Calculated properties

Q: What does HSEsol give for Na2TiMoO6 (space group R3, no. 146) (ε_biax = -3% in the (0001) plane)?
A: The calculated band gap is 3.37 eV.

Q: What does PBE+D3(BJ) give for cinnabar-type HgSe (space group P3221) (+1% biaxial strain in the (0001) plane, other dimensions held)?
A: The calculated band gap is 0.63 eV.
Experimentally, unstrained HgSe (F-43m) has a band gap of 0.0 eV (zero-gap material).

Q: What does SCAN give for Si2CGe (space group P-4m2, no. 115) (ε_biax = +2% in the (001) plane)?
A: The calculated band gap is 0.00 eV.

Q: What does HSE06@PBE give for InGaAlP3 (space group Imm2)?
A: The calculated band gap is 2.22 eV.

Task: estimate the HSE06 result for BaPbPI (space group Pmm2, no. 25) (in the unit cell of BaPbAsI).
Answer: calculated band gap 0.41 eV

Q: What does PBE+D3(BJ) give for In4TeSeS2 (space group P3m1, no. 156)?
A: The calculated band gap is 0.19 eV.

Q: What does PBEsol0 give for ordered Si0.5Ge0.5 (space group P3m1, no. 156) (ε_biax = -1% in the (10-10) plane)?
A: The calculated band gap is 1.49 eV.
In experiments on Si0.5Ge0.5 (alloy, amorphous), the optical gap is 1.43 eV (film, hydrogenated a-Si,Ge:H, about 50 at.% Ge, magnetron sputtered, Tauc plot).

Task: estimate the PBE result for Zn2SnO4 (space group Pbam) (+1% biaxial strain in the (001) plane, other dimensions held).
Answer: calculated band gap 0.99 eV